Computed values

With r2SCAN-L, we obtain for Si5S6 (space group C2/m) a density of states within about 0.4 eV of the Fermi energy of 0.297 states/eV per atom.

Calculations on Hf₄Ag₃PdCu₄ (space group Cmmm) with HSE06 hybrid DFT yield a density of states within about 0.4 eV of the Fermi energy of 0.333 states/eV per atom.

With HSE06 hybrid DFT, we obtain for Nb3Ru5Ni4 (space group Pmmm) (-2% biaxial strain in the (100) plane) a density of states within about 0.4 eV of the Fermi energy of 0.508 states/eV per atom, a strain energy of 14.31 meV/atom and an average of the two in-plane principal stresses (tension taken as positive) of -9.033 GPa.

With r2SCAN meta-GGA, we obtain for MgGeAl2In2Se8 (space group Cm) a density of states within about 0.4 eV of the Fermi energy of 0.095 states/eV per atom.

Calculations on Al6PSb5 (space group Pmmm) with BEEF-vdW yield a density of states within about 0.4 eV of the Fermi energy of 0.496 states/eV per atom.

With r2SCAN meta-GGA, we obtain for Zr₆TiV₃Ag₂ (space group Cmmm) (remark: doubtful) a density of states within about 0.4 eV of the Fermi energy of 0.844 states/eV per atom, a spin polarization ratio near the Fermi energy of -24.88 %, a highest spin moment of any atom of 2.442 μB and a total-energy difference E − E(ordered I4mm) of 3.080 meV/atom.

Calculations on ZrIrAs (space group P42/mmc) with r2SCAN meta-GGA yield a density of states within about 0.4 eV of the Fermi energy of 0.590 states/eV per atom and a total-energy difference E − E(ordered F4̄3m) of 404.2 meV/atom.

Calculations on Nb₂WReSe₈ (space group Pmm2) with DFT-LDA yield a density of states within about 0.4 eV of the Fermi energy of 0.504 states/eV per atom and a highest spin moment of any atom of 0.000 μB.

Calculations on YWO₄ (space group I4₁/a) with optB88-vdW yield a density of states within about 0.4 eV of the Fermi energy of 0.553 states/eV per atom.

Calculations on Ba₃Fe₂CuO₈ (space group Pmmm) with DFT (PBEsol) yield a density of states within about 0.4 eV of the Fermi energy of 0.254 states/eV per atom, a spin polarization ratio near the Fermi energy of -27.08 % and a highest spin moment of any atom of 2.836 μB.

With TM, we obtain for Y₃InN₂ (space group P6₃/mmc) (at p = 8 GPa) a density of states within about 0.4 eV of the Fermi energy of 0.375 states/eV per atom.

With v2-sregTM, we obtain for NbMoCu2Al4 (space group C222) a density of states within about 0.4 eV of the Fermi energy of 0.608 states/eV per atom.

With PBEsol+SOC, we obtain for VSb3Te8 (space group R-3m) a density of states within about 0.4 eV of the Fermi energy of 0.632 states/eV per atom, a highest spin moment of any atom of 1.487 μB and a maximum absolute site-resolved orbital moment m_orb of 0.032 μB.

Calculations on YC₁₂ (space group Fm3̄m) with SCAN yield a density of states within about 0.4 eV of the Fermi energy of 0.282 states/eV per atom.

With DFT (PBEsol), we obtain for ZnGd3O (space group R-3m) (on the lattice of MgGd3O) (remark: doubtful) a density of states within about 0.4 eV of the Fermi energy of 1.385 states/eV per atom.

Calculations on Mo₄Ru₂NiAl₉ (space group P4mm) (at the lattice parameters of Ti₄Ru₂NiAl₉) with DFT (PBEsol) yield a density of states within about 0.4 eV of the Fermi energy of 0.909 states/eV per atom.